{"formula": "Cl-covered Si(001)-2×1, strained by +1.5% in its plane", "case": "reaction SiH4(g) + Cl* → H* + SiH3Cl(g) (exchange with a surface group; the two bonds swap partners) at a surface Si atom, 2.44 nm² cell", "xc": "rev-vdW-DF2//r2SCAN+rVV10", "remark": "not checked against measurements", "adsorption energy of the reactant before it reacts (negative values mean binding) [eV]": -0.13, "net reaction energy including product desorption, from separated reactants to separated products [eV]": 0.03, "product-complex energy relative to the separated reactants (products adsorbed, not yet desorbed) [eV]": 0.03, "product desorption energy [eV]": 0.00}